First-principles data

| Compound | Space group | System | Method | Result |
|---|---|---|---|---|
| Al$_2$Bi$_2$O$_7$Sr | R32 | Sn$_{\mathrm{Bi}}$, 1 of 8 replaced | DFT-PBEsol | substitution energy 0.36 eV |
| Sc2RuCo | Fm-3m | (110) surface, 6.6 Å film | DFT-r2SCAN | work function 4.20 eV |